Computed values

At the PBEsol level, TiWVC<sub>3</sub> (P3m1) (remark: without LO-TO splitting) shows an ω<sub>max</sub>(Γ) of 687 cm-1.

According to HSE06, MoSiC<sub>2</sub> (P3m1) has a cell volume per atom of 11.3 Å^3/atom.

According to r2SCAN, CaMgAl (Imma) has a dimensionless electron–phonon coupling λ<sub>el</sub>-ph of 0.368 and a mean free path l<sub>e</sub> of conduction electrons at room temperature of 9.129 nm.

At the optPBE-vdW level, ordered Sr<sub>0.5</sub>Ca<sub>0.5</sub>Ag (Fm-3m) shows a lowest optical phonon frequency at Γ (imaginary shown as negative) of 58.74 cm-1.

According to SevenNet-0 (machine-learned potential), RuCuAl (P-3m1) has a formation energy per atom of -0.28 eV per atom.

According to PET-OMAD-S (machine-learned potential), Mg2Hg2SSe3 (P3m1) (-3% biaxial strain in the (10-10) plane) has a cell volume per atom of 25.9 Å^3/atom.

At the r2SCAN level, Mn<sub>2</sub>B (I4/mcm) shows a lowest optical phonon frequency at Γ (imaginary shown as negative) of 229.9 cm-1.

At the vdW-DF2 level, CuGa<sub>2</sub>AsTe<sub>2</sub> (I-4m2) shows a cell volume per atom of 29.5 Å^3/atom.